Relaxed structures from a DFT study of As on Ga's site at the Ga core of the Lomer edge dislocation in GaAs (F-43m)

They can include metastable forms and reference structures, such as a clean host or a free molecule. Learned potentials proposed many of the starting structures, and made any amorphous part.

The defect in the dipole's cell (As281Ga279, charge -2), relaxed in r2SCAN:
560
Lattice="19.9079 -20.1493 -2.0116 19.9108 20.1493 1.9971 0 0 16.0337" pbc="T T T"
Ga 19.872 -18.012 -0.01
As 21.942 -16.562 -0.01
As 18.038 -16.485 -0.007
Ga 24.437 -12.299 -0.01
Ga 20.446 -12.238 -0.007
Ga 16.542 -12.134 -0.007
Ga 12.63 -11.974 -0.005
As 26.52 -10.921 -0.012
As 22.464 -10.815 -0.008
As 10.617 -10.663 -0.004
As 14.635 -10.667 -0.006
As 18.531 -10.747 -0.007
Ga 8.631 -6.665 -0.004
Ga 12.599 -6.658 -0.006
Ga 16.502 -6.549 -0.005
Ga 20.382 -6.473 -0.008
Ga 24.4 -6.477 -0.009
Ga 28.487 -6.413 -0.011
Ga 32.556 -6.411 -0.012
As 10.611 -5.348 -0.005
As 6.721 -5.217 -0.007
As 14.505 -5.207 -0.003
As 18.367 -5.033 -0.006
As 22.336 -5.032 -0.009
As 26.376 -4.991 -0.008
As 34.665 -4.989 -0.016
As 30.52 -4.893 -0.011
Ga 9.393 -1.194 0.041
Ga 11.845 -1.175 0.022
Ga 5.419 -0.889 -0.012
Ga 1.466 -0.763 -0.007
Ga 15.7 -0.805 -0.007
Ga 19.718 -0.74 -0.01
Ga 23.753 -0.702 -0.007
Ga 37.274 -0.707 -0.018
Ga 27.801 -0.634 -0.012
Ga 33.233 -0.636 -0.012
As 19.498 -19.41 1.999
Ga 18.292 -15.08 1.998
Ga 22.238 -15.149 1.994
As 24.347 -13.769 1.982
As 20.328 -13.657 1.998
As 16.47 -13.509 1.998
Ga 18.534 -9.351 1.997
Ga 22.469 -9.367 1.996
Ga 26.51 -9.427 1.99
Ga 10.617 -9.321 2.001
Ga 14.626 -9.321 1.998
As 8.606 -8.006 2.001
As 12.623 -8 1.999
As 16.579 -7.922 1.998
As 20.481 -7.901 1.996
As 24.481 -7.941 1.994
As 28.51 -7.913 1.992
Ga 10.615 -4.023 2.001
Ga 6.826 -3.864 2
Ga 14.392 -3.838 1.998
Ga 18.175 -3.616 1.998
Ga 22.15 -3.597 1.995
Ga 26.242 -3.529 1.997
Ga 34.789 -3.529 1.99
Ga 30.517 -3.389 1.993
As 8.779 -2.519 2
As 12.43 -2.498 2
As 5.058 -2.262 2.002
As 16.127 -2.203 1.998
As 20.069 -2.146 1.996
As 24.078 -2.124 1.998
As 36.951 -2.127 1.988
As 28.227 -2.02 1.994
As 32.805 -2.021 1.993
As 7.946 1.881 2.004
Ga 3.867 2.037 2.004
Ga 13.219 2.042 1.998
Ga 17.282 2.11 1.997
Ga 21.244 2.147 1.998
Ga 25.13 2.213 1.995
Ga 35.91 2.21 1.991
Ga 28.792 2.671 1.996
Ga 32.25 2.67 1.99
As 10.966 3.105 1.999
As 5.998 3.4 2.002
As 15.173 3.501 1.998
As 19.179 3.595 1.999
As 23.092 3.663 1.995
As 26.777 3.936 1.996
As 34.266 3.935 1.99
As 30.522 4.275 1.993
Ga 8.61 7.673 2
Ga 12.667 7.715 2
Ga 16.728 7.863 1.999
Ga 20.705 7.916 1.996
Ga 24.602 8.015 1.996
Ga 28.515 8.175 1.994
As 10.624 9.207 2
As 14.653 9.26 2.001
As 18.693 9.349 1.996
As 22.617 9.407 1.996
As 26.509 9.48 1.994
Ga 24.634 13.593 1.993
Ga 16.737 13.678 1.998
Ga 20.747 13.668 1.994
As 18.797 15.116 1.996
As 22.76 15.1 1.989
Ga 10.776 4.607 3.942
Ga 19.921 -18.006 3.999
As 22.02 -16.569 3.999
As 18.069 -16.487 4.003
Ga 24.439 -12.307 3.99
Ga 20.446 -12.237 4.002
Ga 16.542 -12.133 4.002
Ga 12.63 -11.974 4.005
As 26.523 -10.927 3.988
As 22.467 -10.818 3.997
As 10.617 -10.663 4.005
As 14.635 -10.667 4.004
As 18.531 -10.746 4.001
Ga 8.629 -6.666 4.006
Ga 12.601 -6.659 4.005
Ga 16.502 -6.549 4.002
Ga 20.383 -6.473 4
Ga 24.4 -6.478 3.998
Ga 28.486 -6.414 3.996
Ga 32.555 -6.412 3.997
As 10.611 -5.351 4.005
As 6.721 -5.216 4.009
As 14.505 -5.206 4
As 18.368 -5.033 4.001
As 22.337 -5.032 3.999
As 26.376 -4.991 4.001
As 34.664 -4.989 3.995
As 30.519 -4.894 3.997
Ga 9.392 -1.193 3.959
Ga 11.846 -1.174 3.978
Ga 5.418 -0.891 4.017
Ga 1.466 -0.762 4.015
Ga 15.7 -0.806 4.004
Ga 19.718 -0.739 4.003
Ga 23.753 -0.702 4.003
Ga 37.273 -0.706 3.994
Ga 27.802 -0.634 3.998
Ga 33.233 -0.635 3.998
As 7.58 0.455 4.004
As 13.535 0.557 3.971
As 3.586 0.665 4.026
As 17.592 0.695 4.001
As 21.615 0.744 4.004
As 25.625 0.836 4
As 35.41 0.837 3.998
As 29.277 1.334 4.001
As 31.763 1.333 3.995
Ga 6.411 4.877 4.005
Ga 14.89 4.921 4.005
Ga 18.919 5.011 4.005
Ga 22.855 5.07 4
Ga 26.686 5.307 4
Ga 34.368 5.305 3.995
Ga 30.527 5.573 3.998
As 8.63 6.135 3.978
As 12.723 6.241 4.022
As 16.84 6.423 4.012
As 20.828 6.5 4.003
As 24.676 6.641 4.001
As 28.522 6.842 3.999
As 32.534 6.842 3.997
Ga 10.62 10.718 4.002
Ga 14.644 10.742 4.007
Ga 18.676 10.789 4.002
Ga 22.609 10.799 4.001
Ga 26.515 10.825 3.999
As 12.632 12.241 4.004
As 16.667 12.221 4.004
As 24.563 12.226 4
As 20.661 12.25 4.002
Ga 18.968 16.545 4.003
Ga 22.923 16.497 4
As 21.045 17.987 4.002
As 19.531 -19.404 6.005
Ga 18.297 -15.078 6.007
Ga 22.248 -15.144 6.003
As 24.341 -13.752 6
As 20.332 -13.657 6.006
As 16.471 -13.509 6.007
Ga 18.534 -9.351 6.005
Ga 22.471 -9.369 6.002
Ga 26.511 -9.432 5.995
Ga 10.617 -9.321 6.009
Ga 14.626 -9.32 6.009
As 8.607 -8.005 6.012
As 12.624 -8 6.01
As 16.579 -7.922 6.005
As 20.482 -7.902 6.003
As 24.483 -7.944 6.001
As 28.507 -7.913 6
Ga 10.605 -3.986 5.987
Ga 6.843 -3.844 6.005
Ga 14.385 -3.835 5.999
Ga 18.177 -3.619 6.006
Ga 22.151 -3.6 6.005
Ga 26.243 -3.53 6.006
Ga 34.791 -3.528 6
Ga 30.517 -3.389 6.002
As 8.775 -2.459 5.986
As 12.435 -2.476 5.984
As 5.075 -2.242 6.035
As 16.128 -2.207 6.003
As 20.069 -2.148 6.006
As 24.078 -2.125 6.007
As 36.957 -2.126 5.999
As 28.226 -2.021 6.003
As 32.808 -2.02 6.003
Ga 8.175 1.927 5.984
Ga 13.077 1.897 5.994
Ga 4.02 2.088 6.015
Ga 17.202 2.1 6.003
Ga 21.211 2.147 6.007
Ga 25.116 2.215 6.003
Ga 35.931 2.213 6
Ga 28.789 2.672 6.006
Ga 32.256 2.671 5.999
As 10.639 3.095 5.975
As 6.217 3.453 6.011
As 15.015 3.466 6.004
As 19.118 3.586 6.008
As 23.068 3.661 6.005
As 26.77 3.935 6.005
As 34.277 3.933 6
As 30.523 4.272 6.002
Ga 8.613 7.664 5.982
Ga 12.667 7.725 6.016
Ga 16.728 7.868 6.015
Ga 20.704 7.917 6.007
Ga 24.602 8.016 6.006
Ga 28.514 8.176 6.003
As 10.622 9.208 6.004
As 14.654 9.265 6.019
As 18.693 9.351 6.01
As 22.616 9.408 6.007
As 26.508 9.481 6.005
Ga 24.634 13.593 6.006
Ga 16.736 13.678 6.01
Ga 20.747 13.669 6.009
As 18.797 15.117 6.009
As 22.759 15.1 6.011
Ga 19.932 -18.001 8.008
As 22.031 -16.567 8.007
As 18.076 -16.487 8.011
Ga 24.432 -12.299 8.006
Ga 20.445 -12.237 8.01
Ga 16.541 -12.132 8.011
Ga 12.629 -11.974 8.013
As 26.513 -10.916 8.005
As 22.462 -10.813 8.009
As 10.616 -10.662 8.014
As 14.633 -10.665 8.014
As 18.53 -10.745 8.01
Ga 8.637 -6.655 8.011
Ga 12.592 -6.645 8.006
Ga 16.5 -6.548 8.007
Ga 20.384 -6.476 8.009
Ga 24.402 -6.482 8.008
Ga 28.485 -6.416 8.006
Ga 32.552 -6.412 8.005
As 10.609 -5.324 7.998
As 6.729 -5.206 8.011
As 14.504 -5.203 8.004
As 18.369 -5.036 8.009
As 22.338 -5.035 8.008
As 26.375 -4.992 8.01
As 34.665 -4.989 8.003
As 30.518 -4.894 8.006
Ga 9.408 -1.217 8.009
Ga 11.845 -1.226 8.008
Ga 5.537 -0.818 8.014
Ga 15.697 -0.818 8.01
Ga 1.513 -0.743 8.018
Ga 19.71 -0.74 8.009
Ga 23.748 -0.701 8.011
Ga 37.294 -0.702 8.001
Ga 27.798 -0.633 8.007
Ga 33.242 -0.633 8.006
As 7.741 0.533 7.997
As 13.501 0.531 8.01
As 3.657 0.691 8.021
As 17.572 0.698 8.009
As 21.604 0.746 8.012
As 25.619 0.838 8.007
As 35.427 0.839 8.005
As 29.278 1.333 8.009
As 31.766 1.333 8.003
Ga 10.624 4.606 7.997
Ga 6.403 4.904 8.016
Ga 14.841 4.905 8.008
Ga 18.895 5.009 8.012
Ga 22.844 5.071 8.009
Ga 26.682 5.307 8.009
Ga 34.369 5.305 8.004
Ga 30.526 5.572 8.006
As 8.588 6.185 8.008
As 12.658 6.196 8.007
As 16.806 6.407 8.013
As 20.812 6.495 8.009
As 24.669 6.639 8.01
As 28.519 6.841 8.007
As 32.533 6.841 8.006
Ga 10.614 10.717 8.009
Ga 14.642 10.743 8.021
Ga 18.676 10.791 8.015
Ga 22.609 10.799 8.012
Ga 26.516 10.826 8.01
As 12.629 12.24 8.013
As 16.667 12.222 8.017
As 24.564 12.226 8.011
As 20.662 12.251 8.015
Ga 18.974 16.548 8.014
Ga 22.937 16.509 8.019
As 21.054 17.991 8.018
As 19.531 -19.404 10.01
Ga 18.297 -15.079 10.015
Ga 22.248 -15.143 10.011
As 24.341 -13.752 10.012
As 20.332 -13.657 10.015
As 16.472 -13.511 10.014
Ga 22.47 -9.369 10.016
Ga 26.511 -9.432 10.015
Ga 10.618 -9.317 10.017
Ga 14.62 -9.312 10.015
Ga 18.53 -9.348 10.013
As 8.612 -7.996 10.017
As 12.617 -7.986 10.015
As 16.575 -7.916 10.015
As 20.481 -7.902 10.014
As 24.482 -7.945 10.015
As 28.507 -7.913 10.011
Ga 10.614 -4.009 10.016
Ga 6.847 -3.847 10.018
Ga 14.394 -3.849 10.016
Ga 18.177 -3.621 10.014
Ga 22.149 -3.599 10.012
Ga 26.242 -3.529 10.014
Ga 34.797 -3.526 10.006
Ga 30.519 -3.387 10.01
As 8.79 -2.487 10.017
As 12.444 -2.501 10.017
As 5.111 -2.21 10.019
As 16.126 -2.21 10.015
As 20.066 -2.147 10.013
As 24.075 -2.124 10.015
As 36.967 -2.123 10.005
As 28.225 -2.019 10.01
As 32.813 -2.019 10.01
Ga 8.186 1.915 10.018
Ga 13.066 1.907 10.015
Ga 4.042 2.101 10.021
Ga 17.192 2.1 10.013
Ga 21.205 2.148 10.015
Ga 25.113 2.215 10.011
Ga 35.937 2.214 10.009
Ga 28.789 2.671 10.013
Ga 32.257 2.671 10.007
As 10.624 3.094 10.017
As 6.233 3.459 10.019
As 15.005 3.467 10.015
As 19.11 3.586 10.016
As 23.063 3.661 10.012
As 26.769 3.934 10.012
As 34.279 3.932 10.008
As 30.524 4.272 10.01
Ga 8.605 7.691 10.018
Ga 12.636 7.692 10.017
Ga 16.712 7.857 10.016
Ga 20.697 7.914 10.014
Ga 24.599 8.015 10.014
Ga 28.514 8.175 10.011
As 10.618 9.213 10.017
As 14.632 9.244 10.018
As 18.681 9.342 10.014
As 22.612 9.405 10.015
As 26.508 9.48 10.014
Ga 24.643 13.6 10.011
Ga 16.741 13.684 10.017
Ga 20.754 13.674 10.018
As 18.804 15.121 10.018
As 22.769 15.107 10.022
Ga 19.921 -18.007 12.016
As 22.02 -16.569 12.014
As 18.07 -16.488 12.019
Ga 24.439 -12.306 12.022
Ga 20.445 -12.236 12.018
Ga 16.541 -12.131 12.016
Ga 12.63 -11.973 12.019
As 26.523 -10.927 12.022
As 22.466 -10.818 12.021
As 10.617 -10.662 12.019
As 14.633 -10.664 12.016
As 18.53 -10.744 12.017
Ga 8.636 -6.657 12.024
Ga 12.592 -6.647 12.026
Ga 16.499 -6.548 12.022
Ga 20.382 -6.475 12.018
Ga 24.4 -6.478 12.016
Ga 28.487 -6.415 12.016
Ga 32.556 -6.412 12.013
As 10.609 -5.326 12.034
As 6.729 -5.207 12.025
As 14.503 -5.203 12.027
As 18.367 -5.035 12.019
As 22.336 -5.033 12.016
As 26.376 -4.992 12.018
As 34.666 -4.989 12.009
As 30.52 -4.894 12.014
Ga 9.408 -1.214 12.023
Ga 11.845 -1.225 12.024
Ga 5.537 -0.818 12.024
Ga 15.696 -0.818 12.02
Ga 1.513 -0.743 12.024
Ga 19.71 -0.74 12.017
Ga 23.748 -0.701 12.019
Ga 37.294 -0.702 12.009
Ga 27.798 -0.633 12.014
Ga 33.242 -0.633 12.013
As 7.741 0.534 12.04
As 13.5 0.532 12.022
As 3.658 0.691 12.021
As 17.572 0.699 12.018
As 21.603 0.746 12.019
As 25.619 0.838 12.015
As 35.427 0.839 12.012
As 29.278 1.333 12.017
As 31.766 1.333 12.011
Ga 10.624 4.606 12.036
Ga 6.403 4.903 12.022
Ga 14.841 4.905 12.023
Ga 18.895 5.008 12.02
Ga 22.844 5.07 12.017
Ga 26.682 5.306 12.016
Ga 34.37 5.305 12.011
Ga 30.526 5.572 12.014
As 8.588 6.185 12.027
As 12.658 6.197 12.026
As 16.805 6.406 12.02
As 20.812 6.494 12.017
As 24.669 6.638 12.017
As 28.519 6.84 12.015
As 32.533 6.84 12.013
Ga 10.614 10.716 12.025
Ga 14.642 10.742 12.015
Ga 18.676 10.789 12.014
Ga 22.614 10.802 12.016
Ga 26.521 10.831 12.015
As 12.629 12.239 12.021
As 16.667 12.221 12.015
As 20.663 12.248 12.016
As 24.569 12.231 12.015
Ga 22.965 16.53 12.017
Ga 18.987 16.554 12.02
As 21.074 18.002 12.019
As 19.499 -19.411 14.016
Ga 18.292 -15.079 14.022
Ga 22.238 -15.149 14.019
As 24.346 -13.768 14.03
As 20.328 -13.656 14.021
As 16.469 -13.508 14.02
Ga 18.533 -9.351 14.022
Ga 22.469 -9.367 14.022
Ga 26.51 -9.427 14.02
Ga 10.617 -9.322 14.025
Ga 14.626 -9.321 14.023
As 8.608 -8.005 14.025
As 12.623 -8 14.023
As 16.579 -7.922 14.024
As 20.48 -7.901 14.022
As 24.481 -7.942 14.021
As 28.51 -7.913 14.02
Ga 10.604 -3.986 14.043
Ga 6.844 -3.844 14.031
Ga 14.384 -3.835 14.033
Ga 18.175 -3.619 14.022
Ga 22.15 -3.598 14.02
Ga 26.243 -3.529 14.021
Ga 34.792 -3.529 14.013
Ga 30.518 -3.389 14.017
As 8.775 -2.458 14.046
As 12.434 -2.476 14.048
As 5.075 -2.242 14.003
As 16.126 -2.206 14.027
As 20.067 -2.148 14.02
As 24.077 -2.124 14.022
As 36.958 -2.126 14.01
As 28.226 -2.02 14.018
As 32.809 -2.02 14.016
Ga 13.076 1.898 14.038
Ga 4.02 2.088 14.026
Ga 17.201 2.1 14.024
Ga 21.21 2.147 14.024
Ga 25.116 2.214 14.02
Ga 35.931 2.213 14.017
Ga 28.789 2.671 14.021
Ga 32.256 2.67 14.015
As 6.217 3.453 14.027
As 15.014 3.466 14.027
As 19.118 3.585 14.024
As 23.067 3.66 14.02
As 26.77 3.934 14.021
As 34.277 3.933 14.015
As 30.523 4.272 14.019
Ga 12.667 7.724 14.017
Ga 16.727 7.867 14.018
Ga 20.705 7.917 14.018
Ga 24.604 8.017 14.019
Ga 28.516 8.176 14.018
As 10.621 9.208 14.03
As 14.654 9.264 14.016
As 18.693 9.349 14.017
As 22.618 9.407 14.019
As 26.51 9.482 14.017
Ga 24.643 13.6 14.021
Ga 16.739 13.679 14.021
Ga 20.753 13.671 14.017
As 18.802 15.117 14.02
As 22.768 15.105 14.012
Ga 8.175 1.927 14.054
As 10.64 3.096 14.059
Ga 8.613 7.664 14.052
As 7.583 0.457 16.035
As 3.586 0.665 16.015
As 17.592 0.696 16.025
As 21.615 0.744 16.026
As 25.625 0.836 16.023
As 35.411 0.837 16.019
As 29.277 1.334 16.025
As 31.763 1.333 16.019
Ga 6.411 4.877 16.032
Ga 14.891 4.921 16.026
Ga 18.919 5.011 16.027
Ga 22.856 5.07 16.024
Ga 26.687 5.307 16.024
Ga 34.368 5.306 16.019
Ga 30.528 5.573 16.022
As 12.724 6.242 16.011
As 16.84 6.423 16.021
As 20.829 6.5 16.023
As 24.677 6.641 16.024
As 28.522 6.843 16.022
As 32.534 6.842 16.021
Ga 10.62 10.717 16.032
Ga 14.644 10.741 16.028
Ga 18.677 10.788 16.024
Ga 22.61 10.798 16.024
Ga 26.517 10.825 16.023
As 12.632 12.241 16.029
As 16.668 12.221 16.025
As 20.663 12.25 16.022
As 24.564 12.225 16.022
Ga 18.974 16.546 16.024
Ga 22.938 16.508 16.015
As 21.054 17.99 16.017
As 13.534 0.557 16.06
Ga 10.777 4.607 16.091
As 8.63 6.136 16.057
